MoSiGe (space group P3_212) (at 9 gigapascals) was studied in HSE06, where its frequency of the lowest Γ-point optical mode (negative values denote imaginary frequencies) equals 163.6 cm⁻¹.

Within PBEsol, Rb2CaThO4 (space group P2/m) (+3.6% biaxial strain in (010), no Poisson relaxation) is found to have a frequency of the lowest Γ-point optical mode (negative values denote imaginary frequencies) of 27.41 cm⁻¹, a ⟨ε_∞⟩ of 3.564 and a long-wavelength refractive index n_∞ averaged over polarisation directions of 1.888.

Within PET-OMat-S (machine-learned potential), TaCr2 (space group Fd-3m) (ε_biax = +2.25% in the (111) plane) is found to have a frequency of the lowest Γ-point optical mode (negative values denote imaginary frequencies) of 141.1 cm⁻¹.

Within PBEsol, Mg2BC2 (space group I4/mmm) is found to have a frequency of the lowest Γ-point optical mode (negative values denote imaginary frequencies) of 221.7 cm⁻¹.